Calculated properties

* Pb$_{2}$HfSnO$_{6}$ (R3), substitutional gallium impurity at the lead site (site 1 of 2), sublattice concentration 1/6: vdW-DF-cx net spin magnetisation per cell 1 Bohr magnetons, maximum local spin moment 0.576 Bohr magnetons
* NbWS2Te2 (Cm), sheet, 2 layers: TM DOS within ~0.2 eV of E$_{F}$ 0.611 states/eV per atom
* V$_{4}$Ru$_{3}$Co (P4/mmm), substitutional iron impurity at the ruthenium site (8-fold site), sublattice concentration 1/12: PBEsol+DMFT maximum PM-phase persistent d-shell moment 1.679 Bohr magnetons, largest instantaneous d-shell magnetic moment 2.213 Bohr magnetons
* Pt3AuSb8 (R-3): r²SCAN DOS within ~0.4 eV of E$_{F}$ 0.289 states/eV per atom
* VCl$_{2}$I (Amm2): PBEsol+DMFT maximum PM-phase persistent d-shell moment 1.995 Bohr magnetons, largest instantaneous d-shell magnetic moment 2.319 Bohr magnetons
* V2CoOs (P4/mmm): LDA (remark: doubtful) spin-orbit-induced magnetic anisotropy energy (positive for an easy axis) 0.008 meV/atom, magnetocrystalline anisotropy energy density (positive for an easy axis) 0.104 MJ/m³
* BaHBr$_{2}$ (Pm): PBEsol volume 29.2 Å3/atom
* Cu$_{3}$Sc$_{2}$InO$_{6}$ (C2/m): r²SCAN incompressibility 145 GPa
* dimagnesium titanate (Pbam), neutral antisite magnesium on the titanium sublattice, calculated in a cell of 28 atoms: r²SCAN net spin magnetisation per cell 1.938 Bohr magnetons, maximum local spin moment 0.267 Bohr magnetons
* Y$_{2}$CdGe$_{2}$ (P4/mbm), substitutional mercury impurity at the cadmium site, sublattice concentration 1/6: r²SCAN a-axis length 7.312 Å, lattice parameter c 4.184 Å, ⟨d⟩ from the doped site to its 4 NNs 2.948 Å, change in average atomic volume 0.004 %
* Ag$_{3}$Au$_{5}$Sn (Imm2): MS-B86bl (remark: doubtful: it includes the strain energy of another functional's geometry) formation enthalpy -0.07 eV atom⁻¹
* In2Te5(II) (C2/c), sheet, 1 layer: MS-PBEl (remark: doubtful: it includes the strain energy of another functional's geometry) formation enthalpy -0.23 eV atom⁻¹
* Pd$_{3}$Ni$_{7}$(100) surface (C2/m), 12.7-Å-thick slab: HSE06 (remark: doubtful: it includes the strain energy of another functional's geometry) specific surface energy 1.30 J/m^2
* PdSi$_{2}$P$_{3}$ (Imm2), neutral phosphorus vacancy (next to 1 Pd and 3 Si), calculated in a cell of 30 atoms: HISS (remark: doubtful: the average over energy may be far from the value at the Fermi level itself, and can even change the other way) DOS within ~0.4 eV of E$_{F}$ 0.090 states/eV per atom
* Sr3MgP (Pm-3m), neutral Mg vacancy, 40-atom cell: r²SCAN DOS within ~0.4 eV of E$_{F}$ 0.812 states/eV per atom
* ZrSn$_{3}$Se$_{8}$ (P2/m), substitutional aluminum impurity at the tin site (site 1 of 2), sublattice concentration 1/9: rVV10 DOS within ~0.4 eV of E$_{F}$ 0.386 states/eV per atom